Computed values

Cl6CsPbTl (space group P312)
functional: G0W0+BSE
ground-state direct-exciton binding energy: 1.424 eV
lowest bright exciton energy: 3.491 eV
BSE refractive index at 589 nm: 1.762

hafnium titanate (HfTiO4) (space group P2_1/m)
functional: HSE06+BSE
ground-state direct-exciton binding energy: 1.188 eV
lowest bright exciton energy: 4.123 eV
BSE refractive index at 589 nm: 1.978
experiment: HfTiO4 (orthorhombic, Pbcn): refractive index = 2.2 (film, at 550 nm, annealed, XPS Hf:Ti 0.38:0.62)

cesium hexafluorosilicate (Cs2SiF6) (space group Fm-3m)
functional: HSE06+BSE
ground-state direct-exciton binding energy: 1.690 eV
BSE refractive index at 589 nm: 1.470
experiment: refractive index = 1.391 (cubic, at 589 nm)

Cl6LiRbSn (space group P312), at 1 GPa
functional: HSE06+BSE
ground-state direct-exciton binding energy: 1.836 eV
lowest bright exciton energy: 3.090 eV
BSE refractive index at 589 nm: 1.859

O4SbSc (space group C2/m)
functional: HSE06+BSE
ground-state direct-exciton binding energy: 0.996 eV
lowest bright exciton energy: 4.168 eV
BSE refractive index at 589 nm: 1.924

calcium pyroantimonate (Ca2Sb2O7) (space group C2/m)
functional: HSE06+BSE
ground-state direct-exciton binding energy: 1.197 eV
lowest bright exciton energy: 3.507 eV
BSE refractive index at 589 nm: 1.885

AlO4ScZn (space group R3m), -3.6% uniaxial strain along [0001]
functional: HSE06+BSE
ground-state direct-exciton binding energy: 0.474 eV
lowest bright exciton energy: 4.702 eV
BSE refractive index at 589 nm: 2.006

sulfur (S) (space group P3_221)
functional: HSE06+BSE
ground-state direct-exciton binding energy: 0.761 eV
lowest bright exciton energy: 2.981 eV
BSE refractive index at 589 nm: 2.612
experiment: S (α, orthorhombic, Fddd): refractive index = 2.0377 (at 589 nm, orthorhombic)